Formula, System, Functional, Remark, Result
interstitial C at the Si-terminated CoSi2(111)/Ru(0001) coincidence interface, "0.86 nm² of interface per solute atom, supercell with 7:13 surface cells, rotation angle 5.2°, in-plane strains in Ru of 2% and 2%", r2SCAN, "this method missed its lab check; an idealized interface, with no sites tried inside the Ru; the conductor would break within itself first", "Rice-Wang change in work of separation per solute atom, solute on the CoSi2 fracture surface (negative if embrittling) 1.31 eV; change in work of separation per unit area, solute on the CoSi2 fracture surface 0.25 J m-2"
Si substituting for Al at the coincidence interface of RuAl(110) with Si-terminated 3C-SiC(111), "1.64 nm² of interface per solute atom, surface cell ratio 13:20, relative rotation 16.1°, residual SiC strain 0.8% / -1.3%", r2SCAN, "this method missed its lab check; an idealized interface, with no sites tried inside the SiC; the host has moments that may be an artifact", "Rice-Wang change in work of separation per solute atom, solute on the RuAl fracture surface (negative if embrittling) 0.08 eV; change in work of separation per unit area, solute on the RuAl fracture surface 0.01 J m-2"
copper at the [1-10] tilt Σ3 (112) symmetric coincidence-site-lattice grain boundary in BCC Mo, Γ = 1/0.73 atoms/nm², PBEsol, only its sign in r2SCAN was checked against measurements, "Rice-Wang embrittlement energy per solute atom, signed negative for embrittlers and positive for cohesion enhancers, solute at its lowest-energy site on either fracture surface -0.81 eV"
N at the Ir(111)/N-terminated TiN(111) coincidence interface, "1.02 nm² of interface per solute atom, surface cell ratio 16:13, relative rotation 13.9°, residual TiN strain 0.8% / 0.8%", PBEsol, "the same calculation in r2SCAN missed its lab check; an idealized interface, with no sites tried inside the TiN", "Rice-Wang change in work of separation per solute atom, solute on the TiN fracture surface (negative if embrittling) -0.84 eV"
Cl substituting for Al at the Σ3 (112)[1-10] symmetric tilt grain boundary in CsCl-type NiAl, one solute atom per 0.80 nm², r2SCAN, not checked against measurements, "Rice-Wang embrittlement energy per solute atom, signed negative for embrittlers and positive for cohesion enhancers, solute at its lowest-energy site on either fracture surface -4.69 eV; change in work of separation per unit area (solute at its most stable site on either fracture surface) -0.94 J m-2; E_seg^FS (substitutional in bulk NiAl → lowest-energy site on either fracture surface, negative = bound) -5.44 eV"
Al3Sc(111)/N-terminated TiN(111) coincidence interface with an interstitial O atom, "0.87 nm² of interface per solute atom, surface cell ratio 1:4, relative rotation 0°, residual TiN strain -3.4% / -3.4%", RPBE, "the same calculation in r2SCAN missed its lab check; an idealized interface, with no sites tried inside the TiN; the fracture surfaces are metastable; the conductor would break within itself first", "Rice-Wang change in work of separation per solute atom, solute on the TiN fracture surface (negative if embrittling) 2.96 eV"
Al3Sc(111)/WC-type TaN(0001) CSL heterointerface (Ta-terminated TaN) with interstitial C, "0.87 nm² of interface per solute atom, surface cell ratio 1:4, relative rotation 0°, residual TaN strain -1.6% / -1.6%", r2SCAN, "this method missed its lab check; an idealized interface, with no sites tried inside the TaN; a lower, rearranged form isn't counted; the host has moments that may be an artifact; the conductor would break within itself first", "Rice-Wang change in work of separation per solute atom, solute on the Al3Sc fracture surface (negative if embrittling) -0.03 eV; change in work of separation per unit area, solute on the Al3Sc fracture surface -0.01 J m-2"
Ta in the symmetric tilt Σ3(112)/[1-10] GB of fcc Cu, Γ = 1/0.63 atoms/nm², RPBE, only its sign in r2SCAN was checked against measurements, "change in Griffith work of interfacial separation per solute atom (Rice-Wang, negative if embrittling), solute kept at the site where cleavage finds it 0.82 eV"
Cl replacing Al at the (112)[1-10] STGB in θ-CuAl2, Γ = 1/0.83 atoms/nm², r2SCAN, not checked against measurements; the fracture surfaces are metastable, "Rice-Wang embrittlement energy per solute atom, signed negative for embrittlers and positive for cohesion enhancers, solute at its lowest-energy site on either fracture surface -2.86 eV; change in work of separation per unit area (solute at its most stable site on either fracture surface) -0.55 J m-2; E_seg^FS (substitutional in bulk CuAl2 → lowest-energy site on either fracture surface, negative = bound) -3.73 eV"
boron interstitial at the Σ5 (310)[001] symmetric tilt GB in RhAl (CsCl structure type), Γ = 1/0.84 atoms/nm², PBEsol, not checked against measurements, "Rice-Wang embrittlement energy per solute atom, signed negative for embrittlers and positive for cohesion enhancers, solute at its lowest-energy site on either fracture surface -0.11 eV"
P substituting for Ir at the metastable form of the coincidence interface of IrAl(110) with O-terminated α-quartz SiO2(0001), "one solute atom per 1.27 nm², matched at 10:6 surface cells, rotated by 0°, SiO2 strained by 1.4% and -0.6%", PBEsol, "the same calculation in r2SCAN missed its lab check; an idealized interface, with no sites tried inside the SiO2; the partner has distorted; the clean interface may be only metastable; the conductor would break within itself first; the fracture surfaces are metastable; the bare oxygen-rich face may have a lower form", "Rice-Wang change in work of separation per solute atom, solute on the IrAl fracture surface (negative if embrittling) 0.39 eV"
Al replacing Ni at the (101) twin boundary in NiSi with the MnP structure, Γ = 1/1.01 atoms/nm², RPBE, not checked against measurements; the fracture surfaces are metastable, "Rice-Wang embrittlement energy per solute atom, signed negative for embrittlers and positive for cohesion enhancers, solute at its lowest-energy site on either fracture surface -0.50 eV"
Sn in hcp Ru at the symmetric tilt grain boundary with boundary plane (10-12) and rotation axis [1-210], Γ = 1/0.69 atoms/nm², RPBE, only its sign in r2SCAN was checked against measurements, "change in Griffith work of interfacial separation per solute atom (Rice-Wang, negative if embrittling), solute kept at the site where cleavage finds it -0.87 eV"
O at the Σ7 (321)[-111] symmetric tilt grain boundary in fcc Rh, one solute atom per 0.81 nm², RPBE, only its sign in r2SCAN was checked against measurements, "Rice-Wang embrittlement energy per solute atom, signed negative for embrittlers and positive for cohesion enhancers, solute at its lowest-energy site on either fracture surface -2.41 eV"
C at the coincidence-site interface formed by Ru(0001) and WC-structure TaN(0001) with N termination, "1.01 nm² of interface per solute atom, surface cell ratio 16:13, relative rotation 13.9°, residual TaN strain 2.2% / 2.2%", PBEsol, "the same calculation in r2SCAN missed its lab check; an idealized interface, with no sites tried inside the TaN; the fracture surfaces are metastable", "Rice-Wang change in work of separation per solute atom, solute on the TaN fracture surface (negative if embrittling) 0.16 eV"
interstitial H at the coincidence interface of Si-terminated CoSi2(111) with Si-terminated 3C-SiC(111), "one solute atom per 1.10 nm², matched at 9:13 surface cells, rotated by 13.9°, SiC strained by 1.5% and 1.5%", PBEsol, "the same calculation in r2SCAN missed its lab check; an idealized interface, with no sites tried inside the SiC; includes a transfer of charge that parted faces wouldn't have", "Rice-Wang change in work of separation per solute atom, solute on the SiC fracture surface (negative if embrittling) -1.42 eV"